With r2SCAN meta-GGA, we obtain for MgIn [C2/m] a mean distance from the In site to its 11 nearest neighbours of 3.195 Å.